Simulation summary

At the PBEsol against the same structure level, lithium fluoride (P42/mnm, no. 136) (compare: structure) shows a ΔE (PBEsol) with respect to the trial's reported lower-lying structure of 30 meV/atom.
According to PBEsol against the same structure, molybdite (molybdenum trioxide) (compare: structure) has a ΔE (PBEsol) with respect to the trial's reported lower-lying structure of 38 meV/atom.
According to PBEsol against the same structure, NaAlS2 (R-3m, no. 166) (compare: structure) has a ΔE (PBEsol) with respect to the trial's reported lower-lying structure of -15 meV/atom.
According to PBEsol against the same structure, lithium hafnate (C2/c, no. 15) (compare: structure) has a ΔE (PBEsol) with respect to the trial's reported lower-lying structure of -6 meV/atom.
According to PBEsol against the same structure, PbMnO3 (R-3m) (compare: structure) has a ΔE (PBEsol) with respect to the trial's reported lower-lying structure of 41 meV/atom.
At the PBEsol against the same structure level, LuOCl (P4/nmm) (compare: structure) shows a ΔE (PBEsol) with respect to the trial's reported lower-lying structure of 63 meV/atom.
According to PBEsol against the same structure, HoSeF (P4/nmm, no. 129) (compare: structure) has a ΔE (PBEsol) with respect to the trial's reported lower-lying structure of -14 meV/atom.
At the PBEsol against the same structure level, ZrPd2Zn (Fm-3m) (compare: structure) shows a ΔE (PBEsol) with respect to the trial's reported lower-lying structure of 44 meV/atom.